Task: estimate the GFN1-xTB (tight binding) result for B4N2AsP (P1, No. 1).
Answer: polycrystalline longitudinal sound velocity 9.272 km/s, transverse wave speed c_T in a polycrystalline solid 5.120 km/s and θ_D from elastic constants 782.9 K

Q: What does DFT-PBEsol give for Ge5C3 (P-43m, No. 215)?
A: The polycrystalline longitudinal sound velocity is 6.787 km/s, the transverse wave speed c_T in a polycrystalline solid is 4.081 km/s and the θ_D from elastic constants is 552.2 K.

Q: What does SevenNet-l3i5+D3(BJ) (machine-learned potential) give for cubic InN?
A: The polycrystalline longitudinal sound velocity is 5.298 km/s, the transverse wave speed c_T in a polycrystalline solid is 2.599 km/s and the θ_D from elastic constants is 345.9 K.
Measurements on InN (P63mc) find a Debye temperature of 660 K (calorimetric, fit over narrow temperature range, heat capacity Debye fit).

Task: estimate the DFT-PBEsol result for SnSiGeN4 (Pm, No. 6).
Answer: polycrystalline longitudinal sound velocity 6.678 km/s, transverse wave speed c_T in a polycrystalline solid 3.527 km/s and θ_D from elastic constants 500.6 K